Simulation summary

1. bare monoclinic ZrO2(-111), surface Zr atom (bonded to 6 O, and to Cl of the adsorbate; 1.3 Å below the adsorbate-free surface's top heavy atom; one of 2 alike) beside reacted SiH3Cl (split into SiH3 (on O) and Cl (on Zr)), coverage 0.75 per nm²: PBEsol ΔSCF on r2SCAN+rVV10 geometries (remark: its lab check passed, but had no case like this; its calibration, in a metal, may not carry over; other products may be lower; less sure for a transition metal in a compound) Zr 3d5/2 core ionization energy (relative to the vacuum level of the surface with no adsorbate, calibrated using one experimental peak) 186.48 eV